Calculations on triethylaluminium adsorbed on a full inhibitor layer of butanethiol (bound by BuSH → C4H9S* + ½ H2; 6.1 per nm²) on Cu(111) (clean surface) (lateral cell area 1.48 nm², under 10 Pa of gas) with transition-state theory on optB88-vdW//r2SCAN+rVV10 (remark: not checked against measurements; with estimated vibrations) yield a log10 θ<sub>eq</sub> of the intact molecule at 250 °C, neglecting reactions of -7.7. With transition-state theory on r2SCAN+rVV10, we obtain for TiBr4 adsorbed on a full inhibitor layer of aniline (bound by aniline → C6H6N* + ½ H2; 4.5 per nm²), less one molecule per cell, on clean TiN(100) surface (lateral cell area 1.78 nm², under 10 Pa of gas) (remark: not checked against measurements; with estimated vibrations) a log10 θ<sub>eq</sub> of the intact molecule at 400 °C, neglecting reactions of -8.9. With transition-state theory on r2SCAN+rVV10, we obtain for MoCl5 adsorbed on a full inhibitor layer of (dimethylamino)trimethylsilane (bound by SiMe3(NMe2) + F* → C2H6N* + SiC3H9F; 2.5 per nm²) on a-HfO<sub>2</sub> surface covered with fluorine at 6.7 atoms/nm² (lateral cell area 1.19 nm², under 10 Pa of gas) (remark: not checked against measurements; one patch of a glass that a learned potential made; the slab has a lower form; with estimated vibrations) a log10 θ<sub>eq</sub> of the intact molecule at 400 °C, neglecting reactions of -6.4. Calculations on tetrakis(ethylmethylamido)hafnium adsorbed on a-SiO<sub>2</sub> substrate with 4.1 Si-CH<sub>3</sub> sites per square nanometre (lateral cell area 1.45 nm², under 10 Pa of gas) with transition-state theory on HSE06-D3(BJ)//r2SCAN+rVV10 (remark: not checked against measurements; one patch of a glass that a learned potential made; the slab may have a lower form) yield a log10 θ<sub>eq</sub> of the intact molecule at 250 °C, neglecting reactions of -6.4. With transition-state theory on optB88-vdW//r2SCAN+rVV10, we obtain for bis(ethylcyclopentadienyl)ruthenium adsorbed on a full inhibitor layer of acetone (bound by acetone → C3H5O* + ½ H2; 4.4 per nm²) on bare Ru(0001) (1.57 nm² cell, gas at 10 Pa) (remark: not checked against measurements; with estimated vibrations) a log10 θ<sub>eq</sub> of the intact molecule at 250 °C, neglecting reactions of -6.2. With transition-state theory on rev-vdW-DF2//r2SCAN+rVV10, we obtain for MoCl5 adsorbed on a full inhibitor layer of aniline (bound by aniline → C6H6N* + ½ H2; 2.7 per nm²) on W(110) (clean surface) (lateral cell area 1.48 nm², under 10 Pa of gas) (remark: not checked against measurements; the inhibitors move aside, over an unknown barrier; with estimated vibrations) a log10 θ<sub>eq</sub> of the intact molecule at 400 °C, neglecting reactions of 0.0.